{"formula": "Ba2Sr2AgAuO4F2", "sg": "C2/m, #12", "case": "m/n superlattice, m = 4, n = 4", "xc": "r²SCAN", "mean electron mass [electron masses]": 1.52}
{"formula": "β-MoB2", "sg": "R-3m", "xc": "r²SCAN", "calculated band gap [eV]": 0.00, "experimental value": "MoB2 (hexagonal, P6/mmm): band gap 0 eV (metallic, no gap)"}
{"formula": "CsMnBr3 (cesium manganese bromide)", "sg": "P63/mmc, #194", "xc": "r²SCAN", "remark": "not the ground state", "largest spin moment on one atom [μB]": 4.599, "experimental value": "ordered moment 3.5 μB (CsNiCl3 type, for Mn, 4.5 K)"}
{"formula": "Cr2HfZrTa2C6", "sg": "Pmm2", "case": "1 + 1 superlattice", "xc": "r²SCAN", "density of states within about 0.4 eV of the Fermi level [states/eV per atom]": 0.275, "spin polarisation near the Fermi level [%]": 38.05, "largest spin moment on one atom [μB]": 2.474}
{"formula": "Zr2MoWSe8", "sg": "Pm, #6", "case": "m/n superlattice, m = 1, n = 1", "xc": "r²SCAN+rVV10", "calculated band gap [eV]": 0.00}
{"formula": "KNaNb2O6", "sg": "P4mm", "case": "1 + 1 superlattice", "xc": "GGA-PBEsol", "reflectance at 589 nm [%]": 20.91, "refractive index at 589 nm": 2.685, "extinction coefficient at 589 nm": 0.000, "refractive index at 193 nm": 1.214, "extinction coefficient at 193 nm": 0.401, "experimental value": "Na0.5K0.5NbO3 (alloy, Amm2): refractive index 2.23 (film, at 670 nm, along c, 298 K, approximate value, waveguide refractometry)"}
{"formula": "Cr2P (dichromium phosphide)", "sg": "Fm-3m, #225", "xc": "LDA", "density of states within about 0.4 eV of the Fermi level [states/eV per atom]": 1.454, "spin polarisation near the Fermi level [%]": 15.80, "largest spin moment on one atom [μB]": 1.134}
{"formula": "YPtPdIn", "sg": "P63mc, #186", "xc": "GGA-PBEsol", "energy of formation [eV per atom]": -0.92}
{"formula": "AlGaTe2", "sg": "P4/nmm", "case": "2 + 2 superlattice", "xc": "GGA-PBEsol", "elastic Debye temperature [K]": 235.4}
{"formula": "3R-niobium disulfide", "xc": "LDA", "volume [Å³ per atom]": 18.0}
{"formula": "B4 magnesium oxide", "xc": "HSE", "elastic constant C44 [GPa]": 64.67, "Poisson's ratio (Hill average)": 0.320, "longitudinal speed of sound in a polycrystal [km/s]": 8.169, "transverse speed of sound in a polycrystal [km/s]": 4.200, "elastic Debye temperature [K]": 615.2, "experimental value": "MgO (Fm-3m): Debye temperature 946 K (limit as T approaches 0 K); MgO (cubic, Fm-3m): Poisson's ratio 0.175 (293 K, polycrystal average from single-crystal data); MgO (periclase, Fm-3m): longitudinal speed of sound 9.68 km/s (298 K, isotropic average from elastic moduli); MgO (rock salt, Fm-3m): transverse speed of sound 6.05 km/s (polycrystal)"}
{"formula": "LaAgIn3", "sg": "I4mm, #107", "xc": "GGA-PBEsol", "bulk modulus [GPa]": 68}
{"formula": "TiSnSe4", "sg": "C2/m, #12", "xc": "SCAN+rVV10", "density of states within about 0.4 eV of the Fermi level [states/eV per atom]": 0.314}
{"formula": "ZrTiNb4Cd2", "sg": "P-4m2, #115", "case": "m/n superlattice, m = 1, n = 1", "xc": "r²SCAN", "density [g/cm³]": 8.107, "mean distance to the nearest neighbour [Å]": 2.717, "lattice constant a [Å]": 5.289, "lattice constant c [Å]": 5.385, "mean distance from Ti to its 14 nearest neighbours [Å]": 3.074, "mean distance from Zr to its 14 nearest neighbours [Å]": 3.097}
{"formula": "GaSe (gallium selenide)", "case": "isolated sheet, 2L, θ = 180°, Se aligned over a deeper Se atom", "xc": "HSEsol", "ionization potential [eV]": 5.99}
{"formula": "TaMoIr4Co2", "sg": "C2, #5", "case": "m/n superlattice, m = 2, n = 2", "xc": "r²SCAN", "mean distance from Mo to its 12 nearest neighbours [Å]": 2.691, "mean distance from Ta to its 12 nearest neighbours [Å]": 2.708}